Computed values

NiHf4Ge (space group No. 97) by PBEsol+DMFT -> largest long-lived d-shell local moment in the paramagnetic state 0.063 Bohr magnetons, largest instantaneous d-shell moment m_inst 1.045 Bohr magnetons, mass enhancement m*/m 1.040
wolframite nickel tungsten oxide, substitutional P impurity at the Ni site (PNi), 1 in 4 by PBEsol+DMFT (remark: not the ground state) -> largest long-lived d-shell local moment in the paramagnetic state 1.873 Bohr magnetons, largest instantaneous d-shell moment m_inst 1.914 Bohr magnetons